Relaxed structures from a DFT study of Mn at the coincidence interface of Rh(111) with TiN(001)

They can include metastable forms and reference structures, such as a clean host or a free molecule. Learned potentials proposed many of the starting structures, and made any amorphous part.

A periodic cell (MnN44Rh95Ti44, net moment 2.7 μB), relaxed in r2SCAN with the first 38 atoms held:
184
Lattice="-2.6874 9.3093 0 -10.7495 0 0 0.4083 1.3822 21.9983" pbc="T T T"
N -6.881 10.196 18.382
Ti -6.222 1.343 18.542
N -8.317 1.757 18.542
N -1.761 2.547 18.546
Ti -3.831 2.932 18.534
N -5.904 3.469 18.491
Ti -7.936 3.831 18.547
N -10.029 4.297 18.529
N -3.457 5.067 18.523
Ti -5.543 5.539 18.524
N -7.606 6.022 18.494
N -11.761 6.814 18.474
N -5.158 7.612 18.507
Ti -7.256 8.15 18.543
N -9.307 8.539 18.509
Ti -4.852 9.744 18.547
Ti -10.439 2.173 18.62
Ti -1.404 4.754 18.635
Ti -9.648 6.369 18.592
Ti -3.11 7.27 18.577
Ti -11.348 8.917 18.623
N -2.752 9.334 18.558
Rh -2.211 2.111 20.636
Rh -3.568 4.478 20.612
Rh -7.611 6.613 20.608
Rh -4.902 6.829 20.635
Rh -8.946 8.991 20.632
Rh -7.676 2.021 20.659
Rh -6.253 4.283 20.658
Rh -3.489 9.085 20.696
Rh -4.891 2.052 20.825
Rh -9.053 4.38 20.77
Rh -6.227 9.084 20.819
Rh -2.175 6.724 20.885
Rh -10.283 2.064 21.022
Rh -0.878 4.394 21.004
Rh -10.323 6.718 20.964
Rh -11.631 9.037 21.001
Rh -6.687 4.53 0.9
Rh -8.045 6.853 0.942
Rh -8.046 2.213 0.955
Rh -5.344 2.223 0.964
Rh -2.682 2.227 1.027
Rh -9.363 4.551 1.044
Rh -4.015 4.578 0.958
Rh -5.339 6.898 0.974
Rh -9.4 9.181 0.953
Rh -6.687 9.213 0.987
Rh -10.695 6.893 1.119
Rh -2.655 6.868 1.1
Rh -12.037 9.215 1.145
Rh -4.015 9.195 1.052
Rh -10.694 2.223 1.153
Rh -1.3 4.546 1.154
Rh -5.36 3.769 3.135
Rh -6.699 6.086 3.148
Rh -6.687 1.444 3.17
Rh -4.029 1.438 3.171
Rh -1.337 1.441 3.221
Rh -8.015 3.769 3.192
Rh -2.69 3.767 3.215
Rh -9.352 6.1 3.245
Rh -4.031 6.097 3.193
Rh -8.043 8.418 3.181
Rh -5.369 8.422 3.187
Rh -2.654 8.421 3.246
Rh -9.343 1.446 3.281
Rh -10.69 3.768 3.276
Rh -12.047 6.092 3.263
Rh -10.693 8.431 3.276
Rh -10.711 0.666 5.406
Rh -5.377 0.659 5.403
Rh -2.673 0.653 5.366
Rh -6.707 2.984 5.419
Rh -4.033 2.98 5.364
Rh -1.31 2.989 5.383
Rh -8.041 5.316 5.449
Rh -5.375 5.317 5.359
Rh -2.659 5.312 5.37
Rh -6.724 7.645 5.38
Rh -4.001 7.638 5.371
Rh -12.046 7.657 5.44
Rh -8.022 0.667 5.488
Rh -9.357 2.99 5.469
Rh -10.701 5.33 5.461
Rh -9.38 7.651 5.504
Rh -2.66 2.208 7.501
Rh -4.019 4.539 7.496
Rh -1.324 4.542 7.542
Rh -2.662 6.846 7.528
Rh -5.365 6.872 7.505
Rh -6.712 9.199 7.544
Rh -4.002 9.173 7.518
Rh -10.723 2.208 7.562
Rh -5.366 2.207 7.572
Rh -6.697 4.533 7.605
Mn -12.057 9.192 7.645
Rh -8.006 2.224 7.731
Rh -9.355 4.546 7.717
Rh -10.722 6.893 7.706
Rh -8.043 6.859 7.694
Rh -9.355 9.188 7.778
Rh -3.968 1.439 9.7
Rh -1.308 1.413 9.734
Rh -2.666 3.749 9.708
Rh -5.3 3.757 9.732
Rh -4.026 6.072 9.694
Rh -5.346 8.403 9.685
Rh -9.444 1.413 9.788
Rh -10.803 3.729 9.757
Rh -6.639 6.06 9.785
Rh -1.397 6.055 9.766
Rh -2.705 8.395 9.766
Rh -10.805 8.441 10.013
Rh -7.949 8.365 10.025
Rh -6.657 1.407 10.071
Rh -8.059 3.753 10.093
Rh -9.441 6.096 10.09
Ti -1.735 2.632 12.002
Ti -3.437 5.082 11.971
Ti -5.111 7.579 12.015
Ti -4.133 0.843 12.076
Ti -8.377 1.756 12.119
Ti -5.877 3.423 12.101
Ti -10.08 4.271 12.105
Ti -7.606 5.973 12.124
Ti -11.81 6.852 12.099
Ti -2.747 9.448 12.081
N -6.274 1.332 12.189
N -7.974 3.856 12.21
N -9.681 6.375 12.201
N -7.252 8.085 12.169
Ti -9.338 8.533 12.166
N -11.386 8.919 12.181
N -10.425 2.185 12.322
N -3.807 3.001 12.307
N -1.384 4.706 12.333
N -5.514 5.525 12.292
N -3.086 7.231 12.305
N -4.788 9.782 12.284
N -6.871 10.198 14.245
Ti -6.27 1.328 14.292
N -8.344 1.74 14.277
Ti -10.429 2.175 14.335
N -1.741 2.585 14.313
Ti -3.8 3.002 14.287
N -5.896 3.429 14.269
Ti -7.98 3.856 14.312
N -10.056 4.284 14.291
Ti -1.385 4.719 14.308
N -3.45 5.118 14.312
Ti -5.52 5.544 14.294
N -7.609 5.971 14.265
Ti -9.692 6.381 14.301
N -11.764 6.821 14.278
Ti -3.093 7.242 14.297
N -5.162 7.659 14.268
Ti -7.237 8.085 14.286
N -9.322 8.511 14.261
Ti -11.409 8.927 14.317
N -2.719 9.357 14.288
Ti -4.781 9.768 14.289
N -6.268 1.326 16.414
Ti -8.346 1.736 16.412
Ti -1.741 2.582 16.445
N -3.818 3.004 16.436
Ti -5.899 3.45 16.387
N -7.975 3.861 16.433
Ti -10.051 4.277 16.44
Ti -3.443 5.106 16.446
N -5.527 5.545 16.436
Ti -7.613 6.003 16.391
N -9.683 6.402 16.435
Ti -11.76 6.819 16.434
Ti -5.159 7.637 16.404
N -7.24 8.09 16.415
Ti -9.322 8.527 16.377
Ti -2.721 9.355 16.433
N -4.795 9.767 16.439
Ti -6.868 10.188 16.36
N -10.417 2.16 16.483
N -1.375 4.691 16.479
N -3.086 7.231 16.459
N -11.397 8.939 16.454

A periodic cell (MnN44Rh95Ti44, net moment 2.9 μB), relaxed in r2SCAN with the first 38 atoms held:
184
Lattice="-2.6874 9.3093 0 -10.7495 0 0 0.4083 1.3822 21.9983" pbc="T T T"
N -6.881 10.196 18.382
Ti -6.222 1.343 18.542
N -8.317 1.757 18.542
N -1.761 2.547 18.546
Ti -3.831 2.932 18.534
N -5.904 3.469 18.491
Ti -7.936 3.831 18.547
N -10.029 4.297 18.529
N -3.457 5.067 18.523
Ti -5.543 5.539 18.524
N -7.606 6.022 18.494
N -11.761 6.814 18.474
N -5.158 7.612 18.507
Ti -7.256 8.15 18.543
N -9.307 8.539 18.509
Ti -4.852 9.744 18.547
Ti -10.439 2.173 18.62
Ti -1.404 4.754 18.635
Ti -9.648 6.369 18.592
Ti -3.11 7.27 18.577
Ti -11.348 8.917 18.623
N -2.752 9.334 18.558
Rh -2.211 2.111 20.636
Rh -3.568 4.478 20.612
Rh -7.611 6.613 20.608
Rh -4.902 6.829 20.635
Rh -8.946 8.991 20.632
Rh -7.676 2.021 20.659
Rh -6.253 4.283 20.658
Rh -3.489 9.085 20.696
Rh -4.891 2.052 20.825
Rh -9.053 4.38 20.77
Rh -6.227 9.084 20.819
Rh -2.175 6.724 20.885
Rh -10.283 2.064 21.022
Rh -0.878 4.394 21.004
Rh -10.323 6.718 20.964
Rh -11.631 9.037 21.001
Rh -6.686 4.532 0.897
Rh -8.043 6.855 0.94
Rh -8.045 2.214 0.961
Rh -5.341 2.226 0.958
Rh -2.682 2.228 1.024
Rh -9.362 4.553 1.042
Rh -4.015 4.58 0.964
Rh -5.338 6.902 0.973
Rh -9.399 9.184 0.954
Rh -6.687 9.217 0.989
Rh -10.695 6.896 1.12
Rh -2.655 6.869 1.101
Rh -12.036 9.218 1.142
Rh -4.014 9.199 1.055
Rh -10.696 2.223 1.155
Rh -1.298 4.542 1.152
Rh -5.359 3.773 3.129
Rh -6.698 6.09 3.148
Rh -6.689 1.445 3.178
Rh -4.028 1.443 3.174
Rh -1.327 1.441 3.235
Rh -8.015 3.772 3.188
Rh -2.688 3.772 3.214
Rh -9.348 6.099 3.243
Rh -4.03 6.101 3.193
Rh -8.041 8.421 3.182
Rh -5.371 8.425 3.187
Rh -2.654 8.426 3.246
Rh -9.34 1.453 3.28
Rh -10.695 3.781 3.269
Rh -12.049 6.103 3.266
Rh -10.69 8.426 3.267
Rh -10.703 0.673 5.411
Rh -5.383 0.67 5.413
Rh -2.681 0.659 5.368
Rh -6.709 2.987 5.413
Rh -4.037 2.992 5.366
Rh -1.309 2.995 5.38
Rh -5.379 5.321 5.361
Rh -2.66 5.311 5.37
Rh -6.725 7.648 5.382
Rh -4.005 7.641 5.364
Rh -12.042 7.662 5.442
Rh -8.018 0.672 5.484
Rh -9.358 3.003 5.462
Rh -10.7 5.338 5.46
Rh -8.039 5.31 5.455
Rh -9.372 7.651 5.496
Rh -2.666 2.215 7.5
Rh -1.319 4.537 7.537
Rh -4.021 4.557 7.495
Rh -5.362 6.894 7.505
Rh -2.665 6.85 7.524
Rh -6.72 9.207 7.55
Rh -4.007 9.18 7.517
Rh -10.731 2.218 7.562
Rh -5.376 2.21 7.584
Rh -6.713 4.532 7.618
Rh -12.067 9.204 7.625
Rh -9.359 4.555 7.713
Rh -10.72 6.905 7.705
Rh -8.038 6.854 7.693
Mn -8.014 2.222 7.758
Rh -9.367 9.194 7.782
Rh -3.961 1.45 9.702
Rh -1.319 1.428 9.737
Rh -5.299 3.764 9.725
Rh -2.663 3.756 9.708
Rh -4.025 6.081 9.69
Rh -5.343 8.417 9.69
Rh -9.464 1.426 9.818
Rh -10.794 3.739 9.751
Rh -6.631 6.073 9.789
Rh -1.397 6.059 9.76
Rh -2.709 8.393 9.763
Rh -7.943 8.374 10.016
Rh -10.818 8.47 10.037
Rh -6.616 1.402 10.082
Rh -8.053 3.79 10.089
Rh -9.443 6.117 10.091
Ti -1.734 2.633 12.009
Ti -3.434 5.083 11.969
Ti -5.111 7.579 12.019
Ti -4.131 0.843 12.082
Ti -8.362 1.76 12.118
Ti -5.874 3.422 12.113
Ti -10.074 4.269 12.102
Ti -7.601 5.971 12.122
Ti -11.802 6.848 12.087
Ti -2.74 9.451 12.056
N -6.273 1.334 12.198
N -7.971 3.847 12.212
N -9.676 6.372 12.203
N -7.249 8.084 12.172
Ti -9.33 8.528 12.17
N -11.378 8.915 12.18
N -10.422 2.187 12.317
N -3.805 3.001 12.306
N -1.381 4.705 12.333
N -5.511 5.524 12.291
N -3.08 7.232 12.3
N -4.784 9.782 12.284
N -6.867 10.197 14.245
Ti -6.268 1.327 14.296
N -8.342 1.739 14.277
Ti -10.424 2.172 14.333
N -1.738 2.584 14.312
Ti -3.796 3.002 14.288
N -5.893 3.43 14.271
Ti -7.979 3.857 14.315
N -10.053 4.282 14.29
Ti -1.381 4.72 14.306
N -3.446 5.119 14.312
Ti -5.515 5.544 14.295
N -7.606 5.97 14.265
Ti -9.69 6.38 14.303
N -11.76 6.82 14.277
Ti -3.088 7.245 14.293
N -5.158 7.658 14.268
Ti -7.233 8.084 14.288
N -9.319 8.51 14.263
Ti -11.405 8.926 14.315
N -2.715 9.357 14.285
Ti -4.775 9.767 14.286
N -6.267 1.326 16.416
Ti -8.346 1.736 16.413
Ti -1.738 2.581 16.444
N -3.816 3.004 16.436
Ti -5.897 3.45 16.386
N -7.974 3.861 16.434
Ti -10.05 4.277 16.439
Ti -3.441 5.107 16.446
N -5.525 5.545 16.436
Ti -7.612 6.003 16.392
N -9.682 6.401 16.435
Ti -11.759 6.818 16.436
Ti -5.157 7.637 16.404
N -7.238 8.089 16.416
Ti -9.32 8.527 16.378
Ti -2.72 9.354 16.435
N -4.793 9.767 16.438
Ti -6.866 10.187 16.36
N -10.415 2.16 16.482
N -1.373 4.691 16.479
N -3.084 7.231 16.458
N -11.396 8.938 16.451

A periodic cell (MnN44Rh95Ti44, net moment 2.6 μB), relaxed in r2SCAN with the first 38 atoms held:
184
Lattice="-2.6874 9.3093 0 -10.7495 0 0 0.4083 1.3822 21.9983" pbc="T T T"
N -6.881 10.196 18.382
Ti -6.222 1.343 18.542
N -8.317 1.757 18.542
N -1.761 2.547 18.546
Ti -3.831 2.932 18.534
N -5.904 3.469 18.491
Ti -7.936 3.831 18.547
N -10.029 4.297 18.529
N -3.457 5.067 18.523
Ti -5.543 5.539 18.524
N -7.606 6.022 18.494
N -11.761 6.814 18.474
N -5.158 7.612 18.507
Ti -7.256 8.15 18.543
N -9.307 8.539 18.509
Ti -4.852 9.744 18.547
Ti -10.439 2.173 18.62
Ti -1.404 4.754 18.635
Ti -9.648 6.369 18.592
Ti -3.11 7.27 18.577
Ti -11.348 8.917 18.623
N -2.752 9.334 18.558
Rh -2.211 2.111 20.636
Rh -3.568 4.478 20.612
Rh -7.611 6.613 20.608
Rh -4.902 6.829 20.635
Rh -8.946 8.991 20.632
Rh -7.676 2.021 20.659
Rh -6.253 4.283 20.658
Rh -3.489 9.085 20.696
Rh -4.891 2.052 20.825
Rh -9.053 4.38 20.77
Rh -6.227 9.084 20.819
Rh -2.175 6.724 20.885
Rh -10.283 2.064 21.022
Rh -0.878 4.394 21.004
Rh -10.323 6.718 20.964
Rh -11.631 9.037 21.001
Rh -6.692 4.528 0.895
Rh -8.048 6.856 0.947
Rh -8.051 2.21 0.956
Rh -5.349 2.224 0.965
Rh -2.688 2.227 1.022
Rh -4.02 4.579 0.956
Rh -5.342 6.898 0.974
Rh -9.406 9.181 0.953
Rh -6.689 9.215 0.986
Rh -9.367 4.55 1.05
Rh -10.703 6.891 1.122
Rh -2.66 6.868 1.103
Rh -12.042 9.215 1.147
Rh -4.018 9.197 1.056
Rh -10.701 2.219 1.158
Rh -1.307 4.541 1.153
Rh -5.366 3.764 3.138
Rh -6.705 6.082 3.147
Rh -6.695 1.441 3.181
Rh -4.035 1.439 3.173
Rh -1.337 1.437 3.236
Rh -8.025 3.77 3.184
Rh -2.688 3.771 3.206
Rh -9.358 6.098 3.245
Rh -4.038 6.094 3.196
Rh -8.047 8.411 3.171
Rh -5.378 8.421 3.189
Rh -2.663 8.419 3.25
Rh -9.348 1.449 3.286
Rh -10.697 3.773 3.278
Rh -12.052 6.1 3.27
Rh -10.697 8.431 3.278
Rh -10.718 0.666 5.411
Rh -5.379 0.662 5.405
Rh -2.693 0.655 5.372
Rh -6.707 2.979 5.425
Rh -4.036 2.986 5.361
Rh -1.321 2.991 5.385
Rh -8.048 5.315 5.45
Rh -5.387 5.304 5.363
Rh -2.667 5.31 5.371
Rh -6.732 7.641 5.382
Rh -4.016 7.633 5.37
Rh -12.05 7.657 5.448
Rh -8.017 0.668 5.495
Rh -9.362 2.995 5.474
Rh -10.709 5.325 5.466
Rh -9.38 7.645 5.498
Rh -2.681 2.207 7.5
Rh -4.033 4.546 7.493
Rh -1.336 4.533 7.545
Rh -5.374 6.867 7.505
Rh -2.672 6.854 7.535
Rh -6.727 9.2 7.545
Rh -4.022 9.178 7.521
Rh -10.744 2.209 7.572
Mn -5.398 2.194 7.598
Rh -6.715 4.526 7.603
Rh -12.081 9.191 7.63
Rh -8.02 2.212 7.739
Rh -9.367 4.549 7.718
Rh -10.736 6.875 7.709
Rh -8.056 6.866 7.688
Rh -9.377 9.176 7.782
Rh -4.004 1.448 9.699
Rh -2.694 3.74 9.711
Rh -5.321 3.751 9.726
Rh -4.045 6.072 9.694
Rh -5.363 8.401 9.685
Rh -9.476 1.416 9.802
Rh -1.344 1.413 9.755
Rh -10.823 3.726 9.759
Rh -1.419 6.042 9.773
Rh -6.658 6.061 9.781
Rh -2.73 8.388 9.774
Rh -10.841 8.441 10.041
Rh -7.963 8.376 10.014
Rh -6.685 1.398 10.059
Rh -8.068 3.744 10.086
Rh -9.458 6.101 10.092
Ti -1.728 2.641 12.026
Ti -3.432 5.09 11.975
Ti -5.111 7.581 12.009
Ti -4.13 0.841 12.082
Ti -8.371 1.757 12.119
Ti -5.874 3.42 12.107
Ti -10.073 4.271 12.1
Ti -7.602 5.971 12.118
Ti -11.8 6.846 12.094
Ti -2.742 9.448 12.083
N -6.268 1.333 12.193
N -7.971 3.857 12.206
N -9.675 6.373 12.201
N -7.249 8.084 12.168
Ti -9.332 8.537 12.167
N -11.379 8.919 12.179
N -10.42 2.187 12.319
N -3.805 3.004 12.3
N -1.379 4.709 12.333
N -5.509 5.523 12.288
N -3.08 7.234 12.301
N -4.785 9.786 12.267
N -6.868 10.198 14.242
Ti -6.267 1.327 14.293
N -8.34 1.741 14.277
Ti -10.423 2.175 14.335
N -1.738 2.586 14.308
Ti -3.798 3.004 14.286
N -5.892 3.431 14.268
Ti -7.977 3.857 14.312
N -10.052 4.284 14.29
Ti -1.38 4.723 14.31
N -3.446 5.121 14.311
Ti -5.516 5.546 14.292
N -7.605 5.972 14.264
Ti -9.688 6.381 14.302
N -11.76 6.822 14.277
Ti -3.09 7.246 14.294
N -5.159 7.66 14.265
Ti -7.233 8.085 14.285
N -9.318 8.511 14.262
Ti -11.403 8.926 14.316
N -2.716 9.358 14.285
Ti -4.779 9.769 14.287
N -6.266 1.327 16.416
Ti -8.345 1.736 16.412
Ti -1.739 2.582 16.441
N -3.816 3.005 16.435
Ti -5.897 3.45 16.386
N -7.974 3.862 16.433
Ti -10.049 4.278 16.439
Ti -3.442 5.107 16.445
N -5.525 5.546 16.434
Ti -7.611 6.004 16.391
N -9.682 6.402 16.434
Ti -11.759 6.82 16.434
Ti -5.157 7.638 16.404
N -7.238 8.09 16.414
Ti -9.319 8.528 16.378
Ti -2.72 9.355 16.431
N -4.793 9.768 16.436
Ti -6.866 10.189 16.357
N -10.415 2.161 16.482
N -1.373 4.692 16.479
N -3.085 7.232 16.457
N -11.395 8.939 16.451

A periodic cell (MnN44Rh95Ti44, net moment 2.5 μB), relaxed in r2SCAN with the first 38 atoms held:
184
Lattice="-2.6874 9.3093 0 -10.7495 0 0 0.4083 1.3822 21.9983" pbc="T T T"
N -6.881 10.196 18.382
Ti -6.222 1.343 18.542
N -8.317 1.757 18.542
N -1.761 2.547 18.546
Ti -3.831 2.932 18.534
N -5.904 3.469 18.491
Ti -7.936 3.831 18.547
N -10.029 4.297 18.529
N -3.457 5.067 18.523
Ti -5.543 5.539 18.524
N -7.606 6.022 18.494
N -11.761 6.814 18.474
N -5.158 7.612 18.507
Ti -7.256 8.15 18.543
N -9.307 8.539 18.509
Ti -4.852 9.744 18.547
Ti -10.439 2.173 18.62
Ti -1.404 4.754 18.635
Ti -9.648 6.369 18.592
Ti -3.11 7.27 18.577
Ti -11.348 8.917 18.623
N -2.752 9.334 18.558
Rh -2.211 2.111 20.636
Rh -3.568 4.478 20.612
Rh -7.611 6.613 20.608
Rh -4.902 6.829 20.635
Rh -8.946 8.991 20.632
Rh -7.676 2.021 20.659
Rh -6.253 4.283 20.658
Rh -3.489 9.085 20.696
Rh -4.891 2.052 20.825
Rh -9.053 4.38 20.77
Rh -6.227 9.084 20.819
Rh -2.175 6.724 20.885
Rh -10.283 2.064 21.022
Rh -0.878 4.394 21.004
Rh -10.323 6.718 20.964
Rh -11.631 9.037 21.001
Rh -6.69 4.528 0.905
Rh -8.048 6.852 0.934
Rh -8.05 2.211 0.955
Rh -5.343 2.225 0.958
Rh -2.684 2.228 1.025
Rh -9.366 4.547 1.044
Rh -4.017 4.577 0.956
Rh -5.341 6.899 0.972
Rh -9.402 9.184 0.961
Rh -6.688 9.214 0.988
Rh -10.696 6.889 1.124
Rh -2.658 6.867 1.103
Rh -12.041 9.215 1.147
Rh -4.016 9.198 1.056
Rh -10.699 2.221 1.159
Rh -1.302 4.539 1.153
Rh -5.365 3.767 3.136
Rh -6.703 6.083 3.146
Rh -6.693 1.437 3.17
Rh -4.032 1.438 3.173
Rh -1.333 1.436 3.236
Rh -8.018 3.768 3.194
Rh -2.692 3.766 3.218
Rh -9.358 6.099 3.239
Rh -4.029 6.098 3.184
Rh -8.045 8.412 3.179
Rh -5.375 8.419 3.188
Rh -2.657 8.421 3.249
Rh -9.345 1.45 3.285
Rh -10.692 3.773 3.282
Rh -12.05 6.097 3.268
Rh -10.697 8.428 3.278
Rh -2.684 0.649 5.369
Rh -10.712 0.665 5.41
Rh -5.382 0.653 5.403
Rh -6.709 2.986 5.422
Rh -4.045 2.986 5.367
Rh -1.315 2.988 5.386
Rh -5.378 5.314 5.355
Rh -2.664 5.313 5.37
Rh -12.049 7.649 5.448
Rh -6.728 7.632 5.379
Rh -4.012 7.631 5.365
Rh -8.024 0.663 5.492
Rh -9.352 3.001 5.478
Rh -10.701 5.328 5.468
Rh -8.034 5.312 5.45
Rh -9.377 7.645 5.501
Rh -2.678 2.206 7.505
Rh -4.026 4.545 7.487
Rh -1.331 4.527 7.545
Rh -2.674 6.85 7.531
Rh -5.382 6.872 7.501
Rh -6.722 9.185 7.544
Rh -4.014 9.179 7.522
Rh -10.739 2.204 7.57
Rh -5.371 2.2 7.569
Mn -6.726 4.516 7.637
Rh -12.084 9.185 7.628
Rh -8.012 2.216 7.743
Rh -9.367 4.547 7.724
Rh -10.722 6.882 7.709
Rh -8.048 6.852 7.691
Rh -9.376 9.192 7.777
Rh -3.987 1.433 9.697
Rh -2.686 3.741 9.717
Rh -5.32 3.757 9.725
Rh -4.048 6.06 9.683
Rh -5.361 8.398 9.684
Rh -9.474 1.409 9.799
Rh -1.34 1.414 9.75
Rh -10.825 3.722 9.763
Rh -6.656 6.044 9.79
Rh -1.413 6.042 9.768
Rh -2.728 8.38 9.778
Rh -10.831 8.443 10.032
Rh -7.961 8.367 10.012
Rh -6.663 1.416 10.073
Rh -8.099 3.73 10.085
Rh -9.448 6.095 10.091
Ti -1.731 2.637 12.018
Ti -3.433 5.091 11.974
Ti -5.108 7.589 12.019
Ti -4.132 0.842 12.074
Ti -8.371 1.757 12.121
Ti -5.875 3.422 12.102
Ti -10.075 4.271 12.103
Ti -7.606 5.972 12.134
Ti -11.802 6.849 12.091
Ti -2.742 9.449 12.082
N -6.271 1.331 12.188
N -7.967 3.859 12.214
N -9.677 6.374 12.201
N -7.248 8.084 12.168
Ti -9.333 8.534 12.163
N -11.379 8.92 12.179
N -10.421 2.188 12.318
N -3.809 3.008 12.298
N -1.38 4.709 12.332
N -5.515 5.53 12.282
N -3.081 7.234 12.297
N -4.784 9.783 12.28
N -6.869 10.2 14.242
Ti -6.267 1.33 14.292
N -8.341 1.741 14.277
Ti -10.423 2.175 14.335
N -1.74 2.587 14.308
Ti -3.797 3.004 14.284
N -5.893 3.432 14.267
Ti -7.978 3.857 14.313
N -10.054 4.285 14.291
Ti -1.383 4.723 14.308
N -3.447 5.121 14.309
Ti -5.517 5.545 14.293
N -7.607 5.973 14.267
Ti -9.69 6.382 14.303
N -11.761 6.822 14.277
Ti -3.09 7.246 14.296
N -5.159 7.661 14.266
Ti -7.234 8.087 14.286
N -9.319 8.512 14.261
Ti -11.403 8.926 14.316
N -2.716 9.359 14.286
Ti -4.779 9.771 14.288
N -6.266 1.327 16.414
Ti -8.345 1.736 16.411
Ti -1.739 2.583 16.443
N -3.817 3.005 16.434
Ti -5.897 3.451 16.386
N -7.974 3.862 16.434
Ti -10.05 4.278 16.44
Ti -3.443 5.108 16.444
N -5.526 5.546 16.434
Ti -7.611 6.004 16.389
N -9.683 6.403 16.435
Ti -11.76 6.821 16.435
Ti -5.158 7.638 16.403
N -7.239 8.091 16.415
Ti -9.32 8.528 16.378
Ti -2.72 9.356 16.432
N -4.793 9.768 16.438
Ti -6.867 10.188 16.359
N -10.416 2.161 16.482
N -1.374 4.692 16.478
N -3.085 7.232 16.457
N -11.396 8.94 16.451
